{"formula": "gaseous Cr(CO)5(PF3)", "case": "name: pentacarbonyl(trifluorophosphine)chromium", "xc": "ωB97X-D3(BJ)", "Hirshfeld charge on the Cr atom [e]": 0.14, "Hirshfeld charge on each carbonyl ligand [e]": -0.04, "Hirshfeld charge on the trifluorophosphine ligand [e]": 0.02}